First-principles data

We ran G0W0@ωB97X-D3(BJ)//ωB97X-D3(BJ) on gaseous MnBr(CO)2 (name: bromodicarbonylmanganese) (remark: not checked against measurements) and found that its BE of occupied level 7 (levels counted from the highest, degeneracies grouped) is 10.8 eV, its BE of occupied level 8 (levels counted from the highest, degeneracies grouped) is 11.2 eV, its BE of occupied level 9 (levels counted from the highest, degeneracies grouped) is 11.5 eV, its BE of occupied level 10 (levels counted from the highest, degeneracies grouped) is 11.6 eV, its BE of occupied level 11 (levels counted from the highest, degeneracies grouped) is 11.7 eV and its BE of occupied level 12 (levels counted from the highest, degeneracies grouped) is 15.4 eV. We ran G0W0@ωB97X-D3(BJ)//ωB97X-D3(BJ) on gaseous BiO (name: bismuth monoxide) (remark: not checked against measurements) and found that its BE of occupied level 7 (levels counted from the highest, degeneracies grouped) is 17.5 eV, its BE of occupied level 8 (levels counted from the highest, degeneracies grouped) is 18.3 eV, its BE of occupied level 9 (levels counted from the highest, degeneracies grouped) is 26.7 eV and its BE of occupied level 10 (levels counted from the highest, degeneracies grouped) is 27.2 eV. We ran G0W0@ωB97X-D3(BJ)//ωB97X-D3(BJ) on gaseous Rh(C2H4)(CO) (name: carbonyl(ethylene)rhodium) (remark: not checked against measurements) and found that its BE of occupied level 7 (levels counted from the highest, degeneracies grouped) is 11.1 eV, its BE of occupied level 8 (levels counted from the highest, degeneracies grouped) is 13.0 eV, its BE of occupied level 9 (levels counted from the highest, degeneracies grouped) is 14.6 eV, its BE of occupied level 10 (levels counted from the highest, degeneracies grouped) is 15.3 eV, its BE of occupied level 11 (levels counted from the highest, degeneracies grouped) is 15.5 eV and its BE of occupied level 12 (levels counted from the highest, degeneracies grouped) is 16.1 eV. When gaseous InCl(NH2) (name: amidochloroindium) is calculated with G0W0@ωB97X-D3(BJ)//ωB97X-D3(BJ) (remark: not checked against measurements), the BE of occupied level 7 (levels counted from the highest, degeneracies grouped) is 14.0 eV, the BE of occupied level 8 (levels counted from the highest, degeneracies grouped) is 14.6 eV, the BE of occupied level 9 (levels counted from the highest, degeneracies grouped) is 16.3 eV, the BE of occupied level 10 (levels counted from the highest, degeneracies grouped) is 23.7 eV, the BE of occupied level 11 (levels counted from the highest, degeneracies grouped) is 24.6 eV and the BE of occupied level 12 (levels counted from the highest, degeneracies grouped) is 25.1 eV. When gaseous SiMe(NH2)3 (name: triamino(methyl)silane) is calculated with G0W0@ωB97X-D3(BJ)//ωB97X-D3(BJ), the BE of occupied level 7 (levels counted from the highest, degeneracies grouped) is 14.2 eV, the BE of occupied level 8 (levels counted from the highest, degeneracies grouped) is 14.5 eV, the BE of occupied level 9 (levels counted from the highest, degeneracies grouped) is 16.2 eV, the BE of occupied level 10 (levels counted from the highest, degeneracies grouped) is 16.6 eV and the BE of occupied level 11 (levels counted from the highest, degeneracies grouped) is 17.4 eV. We ran G0W0@ωB97X-D3(BJ)//ωB97X-D3(BJ) on gaseous Pt(CO) (name: carbonylplatinum) (remark: not checked against measurements) and found that its BE of occupied level 7 (levels counted from the highest, degeneracies grouped) is 34.8 eV. We ran G0W0@ωB97X-D3(BJ)//ωB97X-D3(BJ) on gaseous B(CO) (name: carbonylboron) (remark: not checked against measurements) and found that its BE of occupied level 7 (levels counted from the highest, degeneracies grouped) is 20.4 eV, its BE of occupied level 8 (levels counted from the highest, degeneracies grouped) is 22.2 eV and its BE of occupied level 9 (levels counted from the highest, degeneracies grouped) is 34.6 eV. We ran G0W0@ωB97X-D3(BJ)//ωB97X-D3(BJ) on gaseous OsOF3 (name: trifluorooxoosmium) (remark: not checked against measurements) and found that its BE of occupied level 7 (levels counted from the highest, degeneracies grouped) is 15.8 eV, its BE of occupied level 8 (levels counted from the highest, degeneracies grouped) is 16.1 eV, its BE of occupied level 9 (levels counted from the highest, degeneracies grouped) is 16.4 eV, its BE of occupied level 10 (levels counted from the highest, degeneracies grouped) is 17.1 eV, its BE of occupied level 11 (levels counted from the highest, degeneracies grouped) is 17.2 eV and its BE of occupied level 12 (levels counted from the highest, degeneracies grouped) is 17.4 eV. When gaseous BCl3(SMe2) (name: trichloro(dimethyl sulfide)boron) is calculated with G0W0@ωB97X-D3(BJ)//ωB97X-D3(BJ), the BE of occupied level 7 (levels counted from the highest, degeneracies grouped) is 14.4 eV, the BE of occupied level 8 (levels counted from the highest, degeneracies grouped) is 15.6 eV, the BE of occupied level 9 (levels counted from the highest, degeneracies grouped) is 16.1 eV, the BE of occupied level 10 (levels counted from the highest, degeneracies grouped) is 16.2 eV, the BE of occupied level 11 (levels counted from the highest, degeneracies grouped) is 16.6 eV and the BE of occupied level 12 (levels counted from the highest, degeneracies grouped) is 17.4 eV. We ran G0W0@ωB97X-D3(BJ)//ωB97X-D3(BJ) on gaseous GeH2(C2H4) (name: (ethylene)dihydridogermanium) and found that its BE of occupied level 7 (levels counted from the highest, degeneracies grouped) is 17.0 eV. We ran G0W0@ωB97X-D3(BJ)//ωB97X-D3(BJ) on gaseous Ir(CO)(PF3) (name: carbonyl(trifluorophosphine)iridium) (remark: not checked against measurements) and found that its BE of occupied level 7 (levels counted from the highest, degeneracies grouped) is 13.1 eV, its BE of occupied level 8 (levels counted from the highest, degeneracies grouped) is 16.1 eV, its BE of occupied level 9 (levels counted from the highest, degeneracies grouped) is 16.5 eV, its BE of occupied level 10 (levels counted from the highest, degeneracies grouped) is 16.6 eV, its BE of occupied level 11 (levels counted from the highest, degeneracies grouped) is 16.8 eV and its BE of occupied level 12 (levels counted from the highest, degeneracies grouped) is 17.7 eV. We ran G0W0@ωB97X-D3(BJ)//ωB97X-D3(BJ) on gaseous C6F6 (name: hexafluorobenzene) and found that its BE of occupied level 7 (levels counted from the highest, degeneracies grouped) is 17.8 eV, its BE of occupied level 8 (levels counted from the highest, degeneracies grouped) is 18.4 eV and its BE of occupied level 9 (levels counted from the highest, degeneracies grouped) is 18.9 eV.